First-principles data

## clean InP(110) surface, reaction Ga(CH3)3(g) → Ga(CH3)2* + CH3* (dissociative adsorption; Ga(CH3)2 goes to the P atom and CH3 to the In atom) at two top atoms that face each other across a trough (bare In and bare P), 1.47 nm² cell
r2SCAN+rVV10 results
length of the new Ga-P bond in the product: 2.41 Å
length of the new C-In bond in the product: 2.26 Å